Calculations on tetragonal LaTi2Si4 [I4/mmm] (at the lattice parameters of LaTi2Ga4) with HISS yield a density of states within about 0.2 eV of the Fermi level of 0.292 states/eV per atom.

With rVV10, we obtain for trigonal Mo3SnS7Te [P3m1] a lowest optical phonon at the zone centre (negative if imaginary) of 13.54 cm⁻¹.

With DFT-HSE06, we obtain for Mg2PH [R-3m] an energy of formation of -0.28 eV per atom.

Calculations on NaRbBi2Se4 [C2] (on the lattice of NaRbBi2S4) with r2SCAN+D3(BJ)-ATM yield a theoretical band gap of 1.23 eV.